Calculated properties

According to GGA-PBEsol, W substituting for Al in Nb2AlC MAX phase (space group P63/mmc) (1 in 8) has an electronic density of states near the Fermi level (within about 0.4 eV) of 0.427 states/eV per atom.
At the HISS level, the (110) surface plane of Ca3Pd2Ag (space group P4/mmm, no. 123) (t_film = 7.5 Å) (remark: doubtful) shows an electronic density of states near the Fermi level (within about 0.2 eV) of 0.313 states/eV per atom.
According to GGA-PBEsol, the (110) surface of KNa2Sb (space group Fm-3m) (10.9 Å film) has a specific surface energy of 0.37 J m⁻².
According to HSE, a (110) slab of Ti2CO (thickness of about 8 Å, with substitution of the outermost Ti by Mn) has a computed VBM–CBM gap of 0.00 eV.
According to r²SCAN, Pd replacing Ir (next to 6 Ga and 7 Ir) in Ir2Ga (space group P2/m, no. 10) (1/16 substitution) has a substitution energy E_sub of -0.38 eV.
According to SCAN+rVV10, ZrCu4Al (space group F-43m, no. 216) has an electronic density of states near the Fermi level (within about 0.4 eV) of 0.518 states/eV per atom.
According to HSE, Au replacing Al in cubic titanium trialuminide (1/24 substitution) has an electronic density of states near the Fermi level (within about 0.4 eV) of 0.399 states/eV per atom.
According to HSE, RuB (ruthenium monoboride) (space group Immm, no. 71) has an electronic density of states near the Fermi level (within about 0.2 eV) of 0.235 states/eV per atom and an average Fermi velocity of 7.855 10⁵ m/s.